Simulation summary

| formula | symmetry | case | method | remark | result |
|---|---|---|---|---|---|
| ordered Mg0.5Cd0.5Te0.75Se0.25 | C2 | - | DFT-HSE06 | - | electron effective mass 0.16 electron masses |
| CaAu2GaAl | - | (100) film, about 8 Å thick | HSEsol+SOC | - | density of states within about 0.2 eV of the Fermi level 0.463 states/eV per atom |
| ordered Ga1.5Al0.5NP | R3m | (11-20) surface, 5.3 Å thick film | r2SCAN+SOC | - | electron affinity 4.4 eV |
| SrPtO3 | R-3 | (11-20) surface, 11.1 Å thick film | DFT-r2SCAN | - | electron affinity 3.8 eV |
| Zr2Sn | Pnma | (001) surface, 13.7 Å thick film | DFT-r2SCAN | - | work function 3.2 eV |
| ordered Hf0.6Zr0.4S0.8Se1.2 | Cm | freestanding sheet, layer number N = 1 | r2SCAN+D3(BJ) | - | hole mass (harmonic mean over directions) 0.221 m_e |
| In3Al2N3P2 | Cm | (010) surface, 7.2 Å thick film | DFT-r2SCAN | - | surface energy 0.9 J/m² |
| Rb3AuSn4 | Pmmn | (100) surface, 14.1 Å thick film | DFT-HSE06 | - | mean distance to the nearest neighbour 3.070 Å; distance between the film's outermost nuclei 13.63 Å; shortest distance between two atoms 2.794 Å |
| SrInAlTe4 | P4/nbm | - | DFT-HSE06 | - | formation energy -1.0 eV per atom |
| YCuSi | P4/nmm | neutral silicon monovacancy, 24-atom cell, μi = μi(pure element) | optPBE-vdW | doubtful: it includes the strain energy of another functional's geometry | formation energy 2.6 eV |
| wurtzite cadmium(II) oxide | P63mc | (11-20) surface, 5.4 Å thick film | DFT-PBEsol | - | mean distance to the nearest neighbour 2.129 Å; distance between the film's outermost nuclei 3.687 Å; shortest distance between two atoms 2.101 Å |
| CdIn5Ga2As6Sb2 | Cm | intermediate pair configuration | r2SCAN-L | doubtful: it includes the strain energy of another functional's geometry | interaction energy of the pair (negative for attraction) -0.021 eV |
| BaCaGa | P4/nmm | (101) surface, 12.9 Å thick film | vdW-DF3-opt2 | doubtful: it includes the strain energy of another functional's geometry | surface energy 0.6 J/m² |
| PtAl8 | I4/mmm | nickel incorporated on the platinum sublattice, 1 of 8 replaced | DFT-PBEsol | - | density of states within about 0.4 eV of the Fermi level 0.392 states/eV per atom |
| hexagonal GeSb4Te7 | P-3m1 | Pd substituting for Sb (site 2 of 2), 1 in 16 | DFT-PBEsol | doubtful: it includes the strain energy of another functional's geometry | substitution energy 0.5 eV |
| Mo2GaC MAX phase | - | (10-10) surface, 5.3 Å thick film | DFT-PBEsol | - | surface energy 2.7 J/m² |
| Nb3VMo2Si2 | Pmm2 | - | DFT-PBEsol | - | formation energy -0.5 eV per atom |
| TlOCl (thallium(III) oxychloride) | Pmmn | freestanding sheet, thickness of 3 layers | HSEsol | - | calculated smallest direct gap 2.386 eV |
| Sr2NiH5 | I4mm | - | M11-L | doubtful: a missing or small moment may come from starting with too little spin, or none | density of states within about 0.4 eV of the Fermi level 0.307 states/eV per atom |
| SrIr2In2 | Fmmm | - | v2-sregTM | - | reflectance at 589 nm 55.34 %; refractive index at 589 nm 2.792; extinction coefficient at 589 nm 3.260; refractive index at 193 nm 1.637; extinction coefficient at 193 nm 1.747 |
| RbCuCl3 | C2/c | neutral H interstitial, 40-atom cell, from the pure elements | DFT-r2SCAN | - | formation energy 0.1 eV |
| K2LiAlH6 | Fm-3m | neutral K vacancy, 40-atom cell | DFT-HSE06 | - | calculated widest gap near the Fermi level 3.485 eV; calculated gap between filled and empty levels 0.000 eV |
| MgLaCuZn | F-43m | (110) surface, 4.9 Å thick film | r2SCAN+D4+SOC | - | work function 2.8 eV |
| Ti3Cu3O | Fd-3m | - | r2SCAN+rVV10 | - | density of states within about 0.4 eV of the Fermi level 0.857 states/eV per atom |